r²SCAN+rVV10//rev-vdW-DF2 predicts that an adlayer of CH3C on Si-terminated NbSi2(10-12) (1.53 nm² cell) (remark: not checked against measurements; the surface itself rearranges; lies above a mixture of thinner and denser layers in rev-vdW-DF2) has an average formation energy per adsorbate at a coverage of 5.2 nm⁻², relative to gas-phase CH4 and H2 of 1.93 eV and an average formation energy per adsorbate at a coverage of 9.1 nm⁻², relative to gas-phase CH4 and H2 of 2.35 eV. r²SCAN+rVV10 gives initially bare amorphous InGaZnO4, after adsorbing 6.0 HBr per nm² (1.16 nm² cell) (remark: a rebuilt layer, which a real surface needn't reach; from a provisional projection; one patch of a glass that a learned potential made) an initial mean ICOHP of intact Zn–O backbonds, surface Zn later bonded to 1 added Br of -1.99 eV and an average Zn-O back-bond ICOHP after surface modification (unbroken bonds, surface Zn with 1 added Br) of -1.63 eV. r²SCAN+rVV10 predicts that tetragonal (P42/nmc) ZrO2 co-doped with 12.5 at.% La and 12.5 at.% Ta (cation basis) (fully relaxed, single Zr24La4Ta4O64 SQS) (remark: the tetragonal cell is distorted, and is tetragonal only on average) has an effective coordination number around La of 7.9, an average length of bonds to La of 2.429 Å, an effective coordination number around Zr of 6.7, an average length of bonds to Zr of 2.158 Å, an effective coordination number around Ta of 4.8 and an average length of bonds to Ta of 1.948 Å. r²SCAN-D4//ωB97X-D3(BJ) predicts that gaseous PCl2(OiPr) (name: dichloro(isopropoxy)phosphine) (remark: not checked against measurements) has a first vertical ionization energy of 9.67 eV, an adiabatic IE of 8.78 eV, an adiabatic electron affinity Eea of 0.98 eV and a vertical detachment energy (VDE) of the anion of 3.12 eV. r²SCAN+rVV10 gives the reaction O-H* + Al(OiPr)3 → O-Al(OiPr)2* + iPrOH (first ligand exchange) on hydroxylated (0001) surface of α-Al2O3 with a bridging OH density of 15.3 nm⁻² (1.37 nm² surface cell) (remark: not checked against measurements; other bonds change too) a ΔE_rxn from the separated reactants to the separated products of -1.61 eV. CCSD(T)//ωB97X-D3(BJ) predicts that the gas-phase dissociative ionization e⁻ + SiH3(OH) → SiH3⁺ + OH + 2 e⁻ (remark: not checked against measurements) has a thermochemical threshold at 0 K of 13.34 eV. harmonic transition-state theory on RPBE//rev-vdW-DF2 gives Al(CH3CH(CH2)CH3)Br* → Al(CH3CH(CH2)CH3)* + Br* on the Al-terminated γ-TiAl(110) surface a log10 kf(200 °C) in s⁻¹ of 11.3, a log10 kf(300 °C) in s⁻¹ of 11.5, a log10 kf(400 °C) in s⁻¹ of 11.6 and a base-10 logarithm of the per-site reverse rate constant in s⁻¹ at 300 °C and unit coverages of 11.4. PBEsol on r²SCAN geometries gives Co hopping between interstitial positions in NbC (space group Fm-3m) (remark: not checked against measurements; the ideal crystal is unstable in this method; sensitive to the numerical settings) an Em (3D) of 2.52 eV and a dissolution energy of Co at the rate-limiting saddle point (reference: bulk cobalt) of 6.21 eV.